DFT results

Crystal & Space group & System & Functional & Lattice constant a [Å] & Lattice constant b [Å] & Lattice constant c [Å] & Density [g/cm³] & Mean distance to the nearest neighbour [Å] & Shortest distance from Pt to its first shell of neighbours [Å] \\
\hline
Co₃Pt₂PdNi₂ & Pmmm & -1.2% uniaxial strain along [001] & r²SCAN & 3.673 & 3.698 & 7.423 & 13.03 & 2.563 & 2.552 \\